Compound; Case; Method; Remark; Energy of adsorption before reaction (negative = favourable) [eV]; Energy of reaction (infinitely separated reactants to product) [eV]
Si(100)-(2×1), with one F on each dimer atom; "etch step F2(g) → F (on a further Si and a further Si) + F (on the site's own Si), with the surface's Si-Si parted (the first reaction of F2 near the Si-Si dimer bond of (*Si)2(*SiF)SiF; biaxially strained by +2%), 1.23 nm² cell"; r2SCAN+rVV10; not checked against measurements; -0.15; -6.77